DFT results

| Formula | Symmetry | Case | Functional | Remark | Result |
|---|---|---|---|---|---|
| 2H-WS2 | P63/mmc | H on S's site, in the growth that favours it most | r²SCAN+rVV10 with HSE06 band edges | - | ΔHf (EF = E_VBM + Eg/2) 2.38 eV |
| tetragonal AgCd2AlTe4 | I-42m | (110) surface plane, outermost layer Te, subsurface 2 Cd, from the bulk band edges | r²SCAN+rVV10 | - | E_vac − E_VBM 5.49 eV |
| Pr2O2Te | I4/mmm | (101) surface, ending in Pr over O, from the bulk band edges | DFT-r2SCAN | 4f levels left out | E_vac − E_VBM 2.94 eV |
| Ca2Pd2Ag | Immm | (101) surface, ending in half a plane of Ag over Ca | DFT-r2SCAN | - | directionally averaged tensile surface stress 1.3 N/m |
| NaH | Fm-3m | (100) surface, ending in NaH over NaH, from the bulk band edges | DFT-HSE06 | - | E_vac − E_VBM 5.00 eV |
| Cu3Au-type HfRh3 | - | (110) surface plane, outermost layer HfRh, subsurface 2 Rh and, on the other side, outermost layer 2 Rh, subsurface HfRh | DFT-r2SCAN | - | avg. surface energy γs 2.51 J m-2; average isotropic surface stress (positive = tensile) 1.8 N/m |
| orthorhombic Ag3PS4 | Pmn2_1 | (110) surface plane, outermost layer Ag, subsurface AgS2, from the bulk band edges | DFT-HSE06 | - | electron affinity (EA) 3.68 eV |
| monoclinic Cu2InGaTe2Se2 | C2 | Si_Ga, in the growth that favours it most | r²SCAN+rVV10 with HSE06 band edges | - | E_f(q = +1, EF = E_VBM) 0.14 eV; E_f(q = 0, EF = E_VBM) 1.11 eV; E_f(q = -1, EF = E_VBM) 2.32 eV |